* Al<sub>2</sub>SiS (I-42d, no. 122), (110) face, film 3.9 angstroms in thickness: HSE06 E<sub>vac</sub> − E<sub>CBM</sub> 3.61 eV
* VAl<sub>4</sub>O<sub>7</sub> (Cmcm, no. 63), v<sub>V</sub><sup>0</sup> defect, simulation box of 48 atoms: PBEsol total spin magnetic moment of the cell 7 Bohr magnetons, maximum atom-resolved spin moment 1.917 Bohr magnetons
* ZrPt<sub>2</sub>Si<sub>2</sub> (P4/nmm, no. 129): r2SCAN lattice parameter a 3.902 angstrom, c 10.60 angstrom, calculated density 11.06 g/cm^3, mean distance to the closest neighbouring atom 2.496 angstrom, minimum atomic pair distance r<sub>min</sub> 2.338 angstrom
* La<sub>3</sub>Pt<sub>2</sub> (R-3, no. 148), Lu<sub>La</sub> defect (10-fold site), substituted fraction x = 1/18: HSE06 electronic density of states near the Fermi level (within about 0.4 eV) 0.780 states/eV per atom
* MgLa2CoC (P4/mmm), neutral La vacancy, 30-atom cell, from the pure elements: HSE06 (remark: doubtful: it includes the strain energy of another functional's geometry) formation enthalpy 1.42 eV
* YScPd<sub>2</sub>Ga<sub>2</sub> (P-3m1, no. 164), (10-10) face, film 11.4 angstroms in thickness: r2SCAN electronic density of states near the Fermi level (within about 0.2 eV) 0.710 states/eV per atom
* Ti<sub>3</sub>Nb<sub>2</sub>Al<sub>2</sub> (R-3m, no. 166): rev-vdW-DF2 electronic density of states near the Fermi level (within about 0.2 eV) 1.206 states/eV per atom
* Ge<sub>2</sub>VF<sub>8</sub> (C2/m, no. 12): r2SCAN+D3(BJ) maximum atom-resolved spin moment 0.835 Bohr magnetons